SnGe2As3 (space group C2/m)
functional: HSE06
calculated minimum direct energy gap: 0.52 eV
calculated band gap with SOC: 0.51 eV
calculated minimum direct band gap with spin-orbit coupling: 0.51 eV